triclinic C18H10Cl2O2S2 (No. 2) by r²SCAN+D3(BJ) -> ΔEf -0.2 eV/atom
CrCo2Ge Heusler alloy by DFT-PBEsol -> ΔEf -0.1 eV/atom